Simulation summary

With r2SCAN molecular dynamics, we obtain for the recoil ejection of NH from the surface of β-Si3N4(0001) with 6.0 Si-H and 6.0 NH per nm² (kick along the outward normal to the group NH as a whole, which has 2 N-Si bonds to the surface and whose N lies 1.22 Å below the highest atom, 1.50 nm² cell at 0 K, one trajectory after a recoil of 11.21 eV) a magnetization integrated over the atomic spheres of the NH at 80.44 fs of 1.23 Bohr magnetons and a magnetization integrated over the atomic spheres of the NH at 106.24 fs of 1.27 Bohr magnetons.